DFT results

crystal  case  method  remark  result
the reaction HCOOH* + I* → HCOO* + HI* on Mo(111)  -  r2SCAN+rVV10//rev-vdW-DF2  not checked against measurements  energy change of the surface reaction, each species adsorbed on its own 1.49 eV
clean Ru(0001) surface  reaction Ru(dmbd)(CO)3 → Ru(dmbd)(CO)2* + CO* (Ru(dmbd)(CO)3 = tricarbonyl(2,3-dimethylbutadiene)ruthenium) at a full inhibitor layer of trimethoxy(propyl)silane (bound by Si(nPr)(OMe)3 → SiC6H15O3* + ½ H2; 1.9 per nm²), 1.57 nm² supercell  optB88-vdW//r2SCAN+rVV10  not checked against measurements; the inhibitors move aside, over an unknown barrier  ΔEr for forming the adsorbed products from the non-interacting reactants -0.75 eV